Calculated properties

With HSE, we obtain for a random alloy of GeSSe (37.5% Se) (Pnma) a calculated VBM–CBM gap of 1.56 eV.
Calculations on a random alloy of Hf0.633Ti0.367S3 (P21/m) with HSE yield a calculated VBM–CBM gap of 1.60 eV.
Calculations on the (0001) Al1 Pt2 Sr1 surface (R-3m) (outermost layer half a layer of Al, subsurface Sr) with r²SCAN yield a half the trace of the surface stress tensor (tensile positive) of 1.9 N/m.
Calculations on the (100) tetragonal platinum(II) oxide surface (outermost layer half a layer of PtO2, subsurface Pt) with r²SCAN yield an E_surf of 1.31 J/m^2.
Calculations on a dilute Cu solute in florenskyite (TiFeP) with r²SCAN (remark: it replaces Fe) yield a solution enthalpy at the solid solubility limit of 0.33 eV and a solute misfit volume of 0.8 Å³ per solute atom.
With r²SCAN, we obtain for the V(Si)^0 defect in Fe11 Si5 (Pm-3m) (under Si-rich growth conditions, 1a site at x = 0, y = 0, z = 0) a formation energy before relaxation of 0.88 eV and a variation of the total magnetic moment of 5.8 μ_B.
With r2SCAN with HSE06 band edges, we obtain for the V(H) defect in Ba1 H1 I3 O9 (P21/c) (remark: further charges may be stable) a number of unpaired electrons (q = +1) of 0.00, a number of unpaired electrons (q = 0) of 1 and a number of unpaired electrons (q = -1) of 0.00.
With r2SCAN+U, we obtain for the (10-1) Cu1 Fe1 O6 Y2 surface (P21/c) (outermost layer 2 O, subsurface O) an E_surf of 1.52 J/m^2.